rev-vdW-DF2 gives the reaction Ru(cyclo[CH2CHCHCHCHCH])(PhEt)* → Ru(PhEt)* + cyclo[CH2CHCHCHCHCH]* on Ru(10-15) (PhEt: ethylbenzene) a stretched Ru-C bond length in the TS geometry (bond breaking) of 3.15 Å, an abs(ν_imag) at the TS, rigid slab of 79 1/cm, a net adsorbate charge at the transition state from Bader analysis of -0.81 e and a ΔZPE‡ (forward) of 0.02 eV. rev-vdW-DF2 predicts that the reaction Ru(tmm)(CO)3* → Ru(CO)3* + tmm* on Al-terminated RuAl(100) precovered with 6.2 CH3 per nm² (1.61 nm² cell, tmm: trimethylenemethane) (remark: a lower path may have been missed; DFT didn't follow the whole path; the saddle is mainly another motion than the bond's breaking) has a stretched Ru-C bond length in the TS geometry (bond breaking) of 3.75 Å, an abs(ν_imag) at the TS, rigid slab of 63 1/cm, a net adsorbate charge at the transition state from Bader analysis of -2.70 e and a ΔZPE‡ (forward) of -0.10 eV. rev-vdW-DF2 gives the reaction Ru(Me-amd)2(CO)2* → Ru(Me-amd)2(CO)* + CO* on Ru/Si-terminated CsCl-type RuSi(110) (Me-amd: N,N'-dimethylacetamidinate) (remark: the barrier may be too low, as DFT didn't follow the whole path) a stretched Ru-C bond length in the TS geometry (bond breaking) of 2.35 Å, an abs(ν_imag) at the TS, rigid slab of 11 1/cm, a net adsorbate charge at the transition state from Bader analysis of -0.22 e and a ΔZPE‡ (forward) of -0.01 eV.